Ni3Pt4 (R3, #146), neutral vacancy on the Pt sublattice (site 1 of 2), supercell of 28 atoms
functional: PBEsol+DMFT
largest lasting moment of a d shell in the paramagnet: 0.455 μB
largest instantaneous moment of a d shell: 1.065 μB

Ni4Te3SO4 (I4mm, #107)
functional: OFR2
density of states within about 0.4 eV of the Fermi level: 0.611 states/eV per atom
spin polarisation near the Fermi level: 1.55 %
largest spin moment on one atom: 1.107 μB

CoTiP (Pnma, #62), (010) slab, 3.5-Å-thick slab
functional: r2SCAN+rVV10
work function: 4.44 eV

Mg3Y3Pt2Al (P31m), neutral Mg-on-Al antisite, 54-atom cell, from the pure elements
functional: HSE
remark: doubtful: it includes the strain energy of another functional's geometry
defect formation energy: 0.79 eV

ordered Mg0.5Cd0.5Se (R-3m, #166), (11-20) slab, 7.9-Å-thick slab
functional: MACE-MPA-0 (machine-learned potential)
surface energy: 0.41 J/m2

CuPdSr2As4, (110)-cut slab, about 8 Å thick, orientation given in the ordered crystal's axes, with platinum in place of the outermost palladium
functional: GGA-PBEsol
density of states within about 0.2 eV of the Fermi level: 0.452 states/eV per atom

Co2CuAs2O8 (P-1, #2), (001) slab, 12.4-Å-thick slab
functional: HISS
electron affinity: 4.90 eV

ReRbKBr6 (F-43m, #216)
functional: LDA
remark: not the ground state; doubtful: the cell and its end members may not have kept one structure
energy of mixing from Rb2ReBr6 and K2ReBr6 in the Fm-3m structure: 0.416 meV/atom

Mg4CaSrO6 (C2, #5)
functional: HSE
volume: 11.5 Å³/atom

SnNbHfS6 (P312, #149)
functional: HSEsol
calculated band gap: 0.00 eV

ordered Cd0.125Zn0.875O (Pmm2, #25), N substituting for O (site 1 of 5), 1 in every 16 substituted
functional: r²SCAN
net spin moment of the cell: 1 μB
largest spin moment on one atom: 0.436 μB

LaB2C (R-3m, #166), neutral B on the C site, supercell of 48 atoms
functional: GGA-PBEsol
density of states within about 0.4 eV of the Fermi level: 0.305 states/eV per atom

CdSiN2 (Pna21, #33), (010) slab, 16.7-Å-thick slab
functional: r2SCAN+SOC
ionization energy: 5.72 eV

Ag5SF4 (I4/m, #87), (100) slab, 7.8-Å-thick slab
functional: r²SCAN
work function: 5.76 eV

Cu2Ca2PAs (P-6m2, #187), neutral Cu on the Ca site, supercell of 24 atoms
functional: PBEsol+D3
density of states within about 0.4 eV of the Fermi level: 0.134 states/eV per atom

OsAcRb2O6 (Fm-3m, #225), (110) slab, 9.2-Å-thick slab
functional: HSE
calculated band gap: 0.00 eV

RuRe3 (Imm2, #44), (100) slab, 4.1-Å-thick slab
functional: SevenNet-0 (machine-learned potential)
surface energy: 2.95 J/m2

Mg3CaO12 (C2, #5)
functional: r²SCAN
hole mass (harmonic mean over directions): 2.502 m_e
energy of mixing from CaO3 and MgO3 in the Aea2 structure: -6.033 meV/atom

Al2Ga2As3Sb (P3m1, #156), neutral vacancy on the As sublattice (next to 1 Al and 3 Ga), 32 atoms per supercell, pure elements as reference
functional: r²SCAN
remark: doubtful
defect formation energy: 3.40 eV

Al3Ti2 (I4/mmm, #139), (100) slab, 5.6-Å-thick slab
functional: r²SCAN
mean distance to the nearest neighbour: 2.703 Å
distance between the film's outermost nuclei: 5.614 Å
shortest distance between two atoms: 2.637 Å

AuFe2Zr3 (P4/mmm, #123), (101) slab, 5.9-Å-thick slab
functional: GGA-PBEsol
surface energy: 2.11 J/m2

Ti5Mg (P-6m2, #187), (11-20) slab, 8.8-Å-thick slab
functional: LDA
remark: doubtful: it includes the strain energy of another functional's geometry
surface energy: 1.85 J/m2

Hf2Ti2VN5 (R-3m), P substituting for N (next to 6 Hf), 20% P
functional: BEEF-vdW
density of states within about 0.4 eV of the Fermi level: 0.567 states/eV per atom

Al2Co (Fm-3m, #225)
functional: BEEF-vdW
density of states within about 0.4 eV of the Fermi level: 0.619 states/eV per atom